First-principles data

SiC (Pmma), (1 0 0) surface plane, 7.5 Å film / GGA-PBEsol / γ_surf: 1.9 J/m^2; vs measured: SiC (hexagonal, P63mc): mean surface energy 3 J/m²